First-principles data

Within HISS, P on Si's site near the interface of nitrided SiO2 on the polar faces of 4H-SiC (5.8 Å into 4H-SiC from interface 1, Si face (0001) of 4H-SiC against nitrided SiO2) (remark: one site in one model; shallow levels aren't counted) is found to have a stable charge across the gap of 4H-SiC of 1 e.